Computed values

Formula	Case	Method	Remark	Insertion energy of the intact molecule from the gas phase to a site beside the bond in the empty glass [eV]
P-doped silica glass (PSG, atomic P/Si = 1/8, Si₃₂P₄O₇₄ supercell)	reaction Si-O + H2O → Si-OH + H-O of one molecule with one Si-O bond, at a typical Si–O–Si linkage of 148°, breaking bond 1.62 Å, target Si bonded to 4 O, leaving O to 2 Si	r2SCAN+rVV10	not checked against measurements; the glass is a bond-switching model	-0.27